First-principles data

crystal; symmetry; functional; result
Pb2CeMnO6; C2/m, no. 12; r²SCAN+U; "electron effective mass mn* (density of states) 24 mₑ; conduction-band effective DOS at room temperature 2.9e+21 cm⁻³; energy distance to the next-lowest conduction band with the same spin orientation 0.00 eV; hole mass 0.79 mₑ; hole density-of-states effective mass 1.5 mₑ; NV (300 K) 4.5e+19 cm⁻³"
Lu3IrO7; P21/m, no. 11; r2SCAN; "electron effective mass mn* (density of states) 8.3 mₑ; conduction-band effective DOS at room temperature 6e+20 cm⁻³; energy distance to the next-lowest conduction band with the same spin orientation 0.00 eV; hole mass 4.4 mₑ; hole density-of-states effective mass 7.7 mₑ; NV (300 K) 5.3e+20 cm⁻³"
CsRb3Cu2As2; Pm, no. 6; r²SCAN+rVV10; "electron effective mass mn* (density of states) 0.39 mₑ; conduction-band effective DOS at room temperature 6.1e+18 cm⁻³; splitting between the lowest and second-lowest conduction bands 0.33 eV; hole mass 2.4 mₑ; hole density-of-states effective mass 2.1 mₑ; NV (300 K) 7.4e+19 cm⁻³"
C16H20MnN2O18; P-1, no. 2; r²SCAN+U+rVV10; "electron effective mass mn* (density of states) 11 mₑ; conduction-band effective DOS at room temperature 8.9e+20 cm⁻³; energy distance to the next-lowest conduction band with the same spin orientation 0.01 eV; E_CBM(opposite spin) − E_CBM 0.01 eV; hole mass 25 mₑ; hole density-of-states effective mass 10 mₑ"